- YRhZn in P6̄2m, hexagonal: r²SCAN absorption cross section per particle volume (C_abs/V) for a small sphere immersed in water, 400 to 700 nm 15 μm²/μm³, absorption cross section per particle volume (C_abs/V) for a small sphere immersed in water, 700 to 1350 nm 4.7 μm²/μm³